Calculated properties

Calculations on La on Mo's site in amorphous MoN (mean over sites) with r²SCAN (remark: not checked against measurements; a learned potential made the glass; some hops differ from the host atom's; sites were chosen for an easy hop of the host's atom) yield a binding energy of the solute–V_Mo pair at neighbouring sites (positive = bound) of 1.90 eV.